| crystal | space group | method | bulk modulus [GPa] |
|---|---|---|---|
| Ga9Ge2SiBiAs5 | C2 | r2SCAN meta-GGA | 63 |
| Na9Ti3AlAs8 | P1 | r2SCAN+rVV10 | 31 |